Within DFT-PBEsol, GaBePt2 [Fm-3m] (remark: doubtful: the cell is unstable against strain in DFT) is found to have an elastic constant C11 of 154.6 GPa, an elastic constant C12 of 243.4 GPa and an elastic constant C44 of 52.00 GPa.
niningerite (MgS) was studied in CHGNet 0.3.0 (machine-learned potential), where its elastic constant C11 equals 118.6 GPa, its elastic constant C12 equals 52.80 GPa and its elastic constant C44 equals -3.04 GPa.
NaClF2 [R-3m] was studied in PET-MAD-S 1.6 (machine-learned potential) (remark: doubtful: the cell is unstable against strain in DFT), where its elastic constant C11 equals -34.62 GPa, its elastic constant C12 equals 69.62 GPa, its elastic constant C13 equals 23.00 GPa, its elastic constant C33 equals 134.5 GPa and its elastic constant C44 equals -33.96 GPa.
Within SevenNet-l3i5 (machine-learned potential), ScYAg6 [R-3m] is found to have an elastic constant C11 of 111.8 GPa, an elastic constant C12 of 62.16 GPa, an elastic constant C13 of 56.29 GPa, an elastic constant C33 of 76.20 GPa and an elastic constant C44 of 7.03 GPa.
Within DFT (LDA), PbZnSSe [P3m1] is found to have an elastic constant C11 of 55.84 GPa, an elastic constant C12 of 65.83 GPa, an elastic constant C13 of 6.87 GPa, an elastic constant C33 of 19.19 GPa and an elastic constant C44 of -15.18 GPa.
SbGa2P3 [I-4m2] was studied in DFT-PBEsol (remark: doubtful: the cell is unstable against strain in DFT), where its elastic constant C11 equals 95.19 GPa, its elastic constant C12 equals 29.99 GPa, its elastic constant C13 equals 53.74 GPa, its elastic constant C33 equals 122.5 GPa and its elastic constant C44 equals -587.5 GPa.
Within DFT-PBE, half-Heusler NiMnSb [F-43m] is found to have an elastic constant C11 of 163.5 GPa, an elastic constant C12 of 74.65 GPa, an elastic constant C44 of 52.27 GPa, a Poisson's ratio (Hill average) of 0.297, a longitudinal speed of sound in a polycrystal of 4.786 km/s and a transverse speed of sound in a polycrystal of 2.572 km/s.
CuTi [R-3m] was studied in PET-OMat-S (machine-learned potential), where its elastic constant C11 equals 134.7 GPa, its elastic constant C12 equals 87.73 GPa, its elastic constant C13 equals 88.43 GPa, its elastic constant C33 equals 214.8 GPa and its elastic constant C44 equals 35.41 GPa.
Within PET-MAD-S 1.6 (machine-learned potential), Mg2AsI [R3m] is found to have an elastic constant C11 of 55.46 GPa, an elastic constant C12 of 28.54 GPa, an elastic constant C13 of 7.70 GPa, an elastic constant C33 of -1.93 GPa and an elastic constant C44 of 3.72 GPa.
As measured, Pt (Fm-3m) has a C11 of 347 GPa (fcc), a C12 of 250.7 GPa (fcc, 298 K) and a C44 of 76.5 GPa (fcc). Pt was studied in GFN1-xTB (tight binding), where its elastic constant C11 equals 198.2 GPa, its elastic constant C12 equals 189.4 GPa and its elastic constant C44 equals -20.34 GPa.
GaIn5Li6 [P3m1] was studied in SevenNet-0 (machine-learned potential), where its elastic constant C11 equals 42.96 GPa, its elastic constant C12 equals 30.05 GPa, its elastic constant C13 equals 25.01 GPa, its elastic constant C33 equals 47.52 GPa and its elastic constant C44 equals 2.28 GPa.
Within SevenNet-0 (machine-learned potential), NaPt3Al [P6/mmm] is found to have an elastic constant C11 of 219.5 GPa, an elastic constant C12 of 104.1 GPa, an elastic constant C13 of 82.49 GPa, an elastic constant C33 of 235.3 GPa and an elastic constant C44 of -1.59 GPa.
Within DFT-PBEsol, Ag2S [Fm-3m] (remark: doubtful) is found to have an elastic constant C11 of 89.13 GPa, an elastic constant C12 of 79.00 GPa, a Poisson's ratio (Hill average) of 0.443 and a longitudinal speed of sound in a polycrystal of 3.617 km/s.
HgAgH3 [Pm-3m] was studied in PET-MAD-S 1.6 (machine-learned potential), where its elastic constant C11 equals 48.87 GPa, its elastic constant C12 equals 67.50 GPa and its elastic constant C44 equals -16.88 GPa.
Within SevenNet-l3i5 (machine-learned potential), InAl2 [P-3m1] (remark: doubtful: it relaxed to a cell whose proportions differ from the given one's by over 8%) is found to have an elastic constant C11 of 74.64 GPa, an elastic constant C12 of 64.02 GPa, an elastic constant C13 of 68.01 GPa, an elastic constant C33 of 89.40 GPa and an elastic constant C44 of 1.03 GPa.
NaHgAs3O6 [R3] was studied in DFT-PBEsol, where its elastic constant C11 equals 41.32 GPa, its elastic constant C12 equals 28.00 GPa, its elastic constant C13 equals 9.69 GPa, its elastic constant C33 equals 48.99 GPa and its elastic constant C44 equals 3.18 GPa.